DFT results

Compound & Symmetry & System & Functional & Remark & Result \\
\hline
amorphous Si$_3$N$_4$, surface groups: 4.3 NH$_2$/nm² + 4.3 NH/nm² & - & reaction N-H* + Hf(MeCp)2Me(OMe) → N-Hf(MeCp)2(OMe)* + CH4 (Hf(MeCp)2Me(OMe) = methoxo(methyl)bis(methylcyclopentadienyl)hafnium) at a full inhibitor layer of acetylacetone (enol) (bound by Hacac + NH2* → C5H7O2* + NH3; 3.4 per nm²), less one molecule per cell,, 1.16 nm² surface unit cell & r²SCAN+rVV10 & not checked against measurements; its edge-sharing tetrahedra may be unusually reactive; one patch of a glass that a learned potential made; the separated products may be too high; the slab has a lower form & reaction energy (from the separated reactants to the separated products) -0.09 eV \\
amorphous SiO$_2$ with a methylated surface, used as a model of SiOCH, having 2.8 Si-CH$_3$ and 1.4 OH per square nanometer & - & reaction O-[C3H9Si]* + RuCp2 → O-Ru(C5H5)* + [C3H9Si]C5H5 (RuCp2 = bis(cyclopentadienyl)ruthenium) at a full inhibitor layer of (dimethylamino)trimethylsilane (bound by SiMe3(NMe2) + H* → SiC3H9* + C2H7N; 0.7 per nm²), A = 1.45 nm², P = 10 Pa & transition-state theory on rev-vdW-DF2//r²SCAN+rVV10 & not checked against measurements; a higher saddle may lie on the way; from a constrained structure, not a true saddle; one patch of a glass that a learned potential made; the slab may have a lower form; with estimated vibrations & log10 of the net rate per site in s⁻¹, ignoring competing reactions (150 °C) -35.7; log10 of the net rate per site in s⁻¹, ignoring competing reactions (250 °C) -29.0; log10 of the net rate per site in s⁻¹, ignoring competing reactions (350 °C) -24.4 \\
gas-phase reaction CoCp(CO) + SiH3OH → CoH(OSiH3)Cp(CO) & - & second reactant: a molecular model of a lone silanol, in its smallest model; surface modeled: silica & transition-state theory with Eckart tunneling on CCSD(T)//ωB97X-D3(BJ) & not checked against measurements; needs a change of spin, so may be far slower; its basis overbinds saddles with such heavy atoms, so the barrier is probably too low & log10 of the rate constant in cm³ molecule⁻¹ s⁻¹ (100 °C, singlet path, high-pressure limit) -20.2; log10 of the rate constant in cm³ molecule⁻¹ s⁻¹ (200 °C, singlet path, high-pressure limit) -19.3; log10 of the rate constant in cm³ molecule⁻¹ s⁻¹ (300 °C, singlet path, high-pressure limit) -18.7; log10 of the rate constant in cm³ molecule⁻¹ s⁻¹ (400 °C, singlet path, high-pressure limit) -18.2 \\
clean TiN(100) & - & tetrakis(dimethylamido)molybdenum adsorbed on a full inhibitor layer of bis(dimethylamino)dimethylsilane (bound by SiMe2(NMe2)2 → SiC4H12N* + C2H6N*; 1.1 per nm²), 1.78 nm² surface unit cell & rev-vdW-DF2//r²SCAN+rVV10 & not checked against measurements; its electronic state is in doubt & molecular adsorption energy (negative if bound) -0.61 eV \\
dissociation of adsorbed SiBr$_2$I into SiBr$_2$* and I* on Si-terminated t-WSi$_2$(112) (tetragonal) & - & - & rev-vdW-DF2 & not checked against measurements & reaction energy (each species adsorbed separately) -0.51 eV \\
N in place of one Si atom 0.4 Å below the Sc-terminated ScSi(010) surface & - & axes c < a < b, N relaxes off the site & RPBE on rescaled rev-vdW-DF2 geometries & the same calculation in rev-vdW-DF2 missed its lab check on pure metals; run without spin, though it may be magnetic; a host atom moved far off its site & substitution energy (N taken from gaseous NH3 minus 3/2 H2, Si returned to solid Si) 1.37 eV; segregation energy (from the like site 5.4 Å deep, negative if this site is favored) -0.71 eV \\
indium(III) arsenide & - & $\mathrm{Sb_{As}}$ defect, charge-neutral & HSE06 (partly with r²SCAN force constants) + T-matrix and Boltzmann transport & the same calculation in r2SCAN missed its lab check & threshold defect concentration (lowering the lattice thermal conductivity at 300 K by 10%) 4.5e+19 cm⁻³ \\
non-crystalline InGaZnO$_4$ formed by cooling at 3 kelvin per picosecond & - & Zn atom (bonded to 4 O; 1.78 Å from the defect) at an O vacancy (charge 0; the missing O was bonded to 1 In, 1 Ga and 1 Zn; nearest metals Ga at 1.5 Å, Zn at 1.8 Å, In at 1.8 Å, In at 3.4 Å and Zn at 3.4 Å) & r²SCAN & not checked against measurements; a learned potential made the glass; with the core hole its sign may differ & initial-state Zn 1s binding-energy shift (relative to its element's mean in the defect-free film) 0.52 eV; initial-state Zn 1s binding-energy shift (relative to the same atom without the defect) 0.59 eV \\
a regular O atom near the interface of amorphous HfO2 on amorphous InGa3Zn2O8 & - & 0.7 Å into the amorphous InGa3Zn2O8 from interface 2, total charge +1, reaction: O-H → H on another O, sought towards the channel's middle & HISS & one path at one site in one model; an end point may not be fully relaxed; may include a change elsewhere in the stack; not checked against measurements & forward barrier 0.15 eV \\
Al(CH$_3$CH(CH$_2$)CH$_3$)3* + TiF$_4$* → Al(CH$_3$CH(CH$_2$)CH$_3$)3F* + TiF$_3$* on the Al-terminated Al$_3$Ti(110) surface & - & - & harmonic transition-state theory on RPBE//rev-vdW-DF2 & the saddle is only one stage's, and another may be higher; DFT didn't follow the whole path & log10 of the forward rate constant in s⁻¹ (200 °C, per site at unit coverages) 1.2; log10 of the forward rate constant in s⁻¹ (300 °C, per site at unit coverages) 3.3; log10 of the forward rate constant in s⁻¹ (400 °C, per site at unit coverages) 4.8; log10 of the backward rate constant in s⁻¹ (300 °C, per site at unit coverages) 3.0 \\
appearance of I⁺ from gaseous IrOI under electron impact (co-products: IrO + 2 e⁻) & - & - & PBE0-D3(BJ)//ωB97X-D3(BJ) & not checked against measurements; includes a large, rough spin-orbit shift; a ground state's spin is unsure & thermochemical threshold energy at 0 K 13.17 eV \\
bare C54-TiSi2(001) & - & Hf atom (bonded to 4 I, and to 2 Si and 2 Ti of the surface) of intact adsorbed HfI4, coverage 0.64 per nm² & r²SCAN ΔSCF on r²SCAN+rVV10 geometries & its lab check passed, but had no case like this; the thin slab distorts; the surface is metastable, as it has a lower form; its calibration, in a metal, may not carry over; less sure for a transition metal in a compound & core-level Hf 4f7/2 binding energy (from the Fermi level, calibrated to one measured line) 15.15 eV \\
0.25 ML O(hcp)/Ru(0001)-(2×2) & - & C atom (bonded to H and 2 C) of intact adsorbed Pt(MeCp)Me3, surface coverage 0.99 nm⁻² & r²SCAN+rVV10 & partly dissociated, with a bond stretched by over 18% & bond length C-H 1.08 Å; shortest bond length C-C 1.36 Å; longest bond length C-C 1.46 Å; height above the adsorbate-free surface's top heavy atom 1.6 Å \\
amorphous InGaZnO_x (In/Ga/Zn molar ratio 2/1/1) & - & O atom (of a hydroxyl; neighbours Zn at 2.03 Å (which has 4 O), In at 2.21 Å (5 O), In at 2.38 Å (7 O); H at 0.969 Å; 0.97 Å from the defect) at an O vacancy holding two H (charge +2; as one H on metal and a hydroxyl; the missing O was bonded to 3 In and 1 Zn; nearest metals Zn at 1.8 Å, In at 2.1 Å, In at 2.4 Å, In at 2.4 Å and Ga at 3.8 Å) & r²SCAN & not checked against measurements; a learned potential made the glass; without the cell's charged background, about 0.2 eV higher per unit of positive charge; with the core hole its sign may differ & initial-state O 1s binding-energy shift (relative to its element's mean in the defect-free film) 1.14 eV; initial-state O 1s binding-energy shift (relative to the same atom without the defect) 1.86 eV \\
atomic F adsorbed on fluorinated monoclinic ZrO2(-111), with 18.0 F per nm² & - & coverage of 0.75 nm⁻² & ωB97M-V//r²SCAN+rVV10 & not checked against measurements; the surface is metastable, as it has a lower form; a bond of the surface opens & adsorption energy (negative if bound) -1.39 eV; adsorption energy (against half a free F2 molecule) -0.57 eV \\
gaseous Mo(NH2)3 & - & name: triamidomolybdenum & binary-encounter-Bethe (BEB) theory on Hartree-Fock orbitals with an ωB97M-V threshold & not checked against measurements; Hartree-Fock's electronic state may differ from DFT's & total electron-impact ionization cross section at 70 eV 12.9 Å²; total electron-impact ionization cross section at 100 eV 12.7 Å²; total electron-impact ionization cross section at 200 eV 10.3 Å²; total electron-impact ionization cross section at 500 eV 6.11 Å²; total electron-impact ionization cross section at 1000 eV 3.72 Å² \\
non-crystalline Ga-Zn oxide of metal composition Ga:Zn = 2:1 & - & Ga atom (neighbours O at 1.83, 1.86 and 1.88 Å; nearest metal Ga at 3.12 Å; 1.86 Å from the defect) with the most spin in its sphere at an O vacancy (charge +1; the missing O was bonded to 3 Ga; nearest metals Ga at 1.9 Å, Ga at 2.1 Å, Ga at 2.4 Å, Ga at 2.8 Å and Zn at 3.1 Å) & LAK on r²SCAN geometries & not checked against measurements; a learned potential made the glass; the isotropic part lacks core polarization; this form is never the stable one in HSE06 & isotropic ⁶⁹Ga hyperfine coupling 1833 MHz; principal ⁶⁹Ga hyperfine value (smallest in size) 1768 MHz; principal ⁶⁹Ga hyperfine value (middle in size) 1768 MHz; principal ⁶⁹Ga hyperfine value (largest in size) 1964 MHz \\
amorphous Ga-Zn oxide (Ga:Zn = 1:1) & - & Ga atom (neighbours O at 1.84, 1.85, 1.87 and 1.87 Å; nearest metal Ga at 2.89 Å; 4.46 Å from the defect) at an O vacancy (charge +1; the missing O was bonded to 3 Ga; nearest metals Ga at 1.9 Å, Ga at 2.3 Å, Zn at 2.8 Å, Ga at 3.0 Å and Zn at 3.4 Å) & LAK on r²SCAN geometries & a learned potential made the glass; this form is never the stable one in HSE06 & net s spin on the atom (in its PAW sphere) 0.003 electrons; net p spin on the atom (in its PAW sphere) 0.003 electrons; net d spin on the atom (in its PAW sphere) 0.001 electrons \\
otherwise H-covered Si(110) & - & reaction Si2H6(g) → Si2H5* + H* (dissociative adsorption) at two bonded surface atoms (bare Si and bare Si), 1.25 nm² cell & HSE06-D3(BJ)//r²SCAN+rVV10 with a ωB97M-V cluster correction & r2SCAN+rVV10 missed its lab check on barriers & activation barrier (from the adsorbed state) 0.41 eV; transition-state energy (relative to the separated reactants) -0.16 eV; reverse barrier 2.30 eV; overall barrier (largest rise from any state to a later one) 0.41 eV \\
F-loss channel forming VO⁻ in DEA to gaseous VOF & - & - & ωB97M-V//ωB97X-D3(BJ) & not checked against measurements & thermochemical threshold energy at 0 K 4.64 eV \\
aqueous conversion of [Ru(NH2OH)3(H2O)3]³⁺ (octahedral, doublet, ligand bound by 2 O on N and 1 amine N, protonated at O on N and amine N ×2) to [Ru(NH2OH)3(H2O)3]³⁺ (octahedral, doublet, ligand bound by 1 O on N and 2 amine N, protonated at O on N ×2 and amine N) & - & ligand, in any protonation state: hydroxylamine & LC-ωPBE-D3(BJ)/SMD//B3LYP-D4 with no outer waters & not checked against measurements & standard Gibbs energy change at 25 °C -10.7 kJ/mol \\
reaction RhHF$_5$* + H* → RhF$_5$* + H$_2$* on the Rh(111) surface & - & - & harmonic transition-state theory on optB88-vdW//rev-vdW-DF2 & the same calculation in rev-vdW-DF2 missed its lab check on barriers; only an estimate, as no saddle converged & log10 of the forward rate constant in s⁻¹ (200 °C, per site at unit coverages) 7.1; log10 of the forward rate constant in s⁻¹ (300 °C, per site at unit coverages) 8.2; log10 of the forward rate constant in s⁻¹ (400 °C, per site at unit coverages) 8.9; log10 of the backward rate constant in s⁻¹ (300 °C, per site at unit coverages) 3.9 \\
SeO(OH)$_2$ → Se(OH)$_2$ + O (gas phase) & - & - & CCSD(T)//ωB97X-D3(BJ) & not checked against measurements & bond dissociation energy at 0 K 4.13 eV \\
aluminum nitride & No. 186 & ordered alloy with Si substituting for 1 of 8 N atoms, WZ structure, P3m1 Al$_8$N$_7$Si cell, charge state q = 0, (10$\bar{1}$0)[$\bar{1}$2$\bar{1}$0] shear loading, other σ$_{ij}$ = 0 & PBEsol & - & true shear stress (at 1.4% shear strain) 0.41 GPa; true shear stress (at 3.5% shear strain) 1.23 GPa; true shear stress (at 7% shear strain) 3.10 GPa; true shear stress (at 10.5% shear strain) 5.12 GPa; true shear stress (at 14% shear strain) 7.14 GPa; true shear stress (at 17.5% shear strain) 8.77 GPa \\
polar orthorhombic (Pca21) ZrO$_2$ with Te on 12.5% of the cation sites & - & fully relaxed, single Zr$_{28}$Te$_4$O$_{64}$ SQS & r²SCAN+rVV10 & - & effective coordination number of Te 4.5; mean bond length of Te 2.058 Å; effective coordination number of Zr 6.7; mean bond length of Zr 2.150 Å; effective coordination number of O 3.3; mean bond length of O 2.140 Å \\
3C-SiC (F-43m) with As on 3.7% of the Si sites (1.8×10²¹ cm⁻³) & - & periodic array of neutral dopants, at the undoped r2SCAN lattice, no spin-orbit coupling & TASK on r²SCAN geometries & the same calculation in HSE06 missed its lab check & calculated change in the band gap (undoped host with as many electrons in jellium) -0.053 eV; optical effective mass (undoped host with as many electrons in jellium) 0.354 m_e; unscreened plasma energy (undoped host with as many electrons in jellium) 2.64 eV \\
surface reaction CH$_3$C(C)(CH$_2$)NH$_2$_ads → CH$_3$C(CH$_2$)NH$_2$_ads + C$_{ads}$ over Co(0001) & - & - & RPBE//rev-vdW-DF2 & - & activation barrier from the adsorbed reactant 0.76 eV \\
amorphous HfO$_2$ film surface with an areal OH density of 6.7/nm² & - & reaction Hf(NMe2)4 → HfC8H24N4(H)* (in which the surface's O-H bond parts, with what it took from the surface in brackets; Hf(NMe2)4 = tetrakis(dimethylamido)hafnium) at a full inhibitor layer of pivalic acid (bound by tBuCOOH + OH* → C5H9O2* + H2O; 3.3 per nm²), less one molecule per cell,, 1.19 nm² surface unit cell & ωB97M-V//r²SCAN+rVV10 & not checked against measurements; a product has no bond to the surface, and might desorb; one patch of a glass that a learned potential made & reaction energy (from the separated reactants to the adsorbed products) -0.72 eV \\
Be + K system (two neutral atoms in free space) & - & zero of energy at infinitely separated atoms, lowest electronic state obtained & scalar-relativistic Hartree-Fock & not checked against measurements & interaction energy (2.2 Å apart) 1.867 eV; interaction energy (2.4 Å apart) 1.251 eV; interaction energy (2.6 Å apart) 0.798 eV; interaction energy (2.8 Å apart) 0.434 eV; interaction energy (3 Å apart) 0.214 eV \\
4H-silicon carbide & - & $\mathrm{C_{Si}}$–$\mathrm{Al_{Si}}$ complex, 4H polytype, charge -1, C1 symmetry, local vibrational mode: the 3rd highest of 3, mostly of atoms other than the defect's C, in a phonon gap & r²SCAN & - & share of the mode's kinetic energy (on a C 1.71 Å from the defect's C) 0.50; share of the mode's kinetic energy (on a C 1.69 Å from the defect's C) 0.12; share of the mode's kinetic energy (on the defect's C) 0.09 \\
Cu self-diffusion along the coincidence interface of Cu(111) with two sheets of graphene & - & 12 surface cells on 13 of graphene, rotated 16.1°, with graphene strained by -1.5% and -1.5% & RPBE+D4 & the same calculation in r2SCAN missed its lab check; an idealized interface; its dispersion energy is unsure & migration barrier of the Cu self-interstitial (along [-101]) 0.04 eV; migration barrier of the Cu self-interstitial (along [1-21]) 0.04 eV \\
ruthenium aluminide & No. 221 & freestanding 0.63 nm (110) film, thickness 3 ML, temperature 300 K, current direction [001] & RPBE on rescaled r²SCAN geometries & not checked against measurements & ballistic conductance per width 8.34 G₀/nm; ballistic conductance per cross-sectional area 1.01 ×10¹⁵ S/m²; ratio to the bulk's ballistic conductance per area 0.813; ratio to the bulk's conductivity (at the same constant relaxation time) 0.544 \\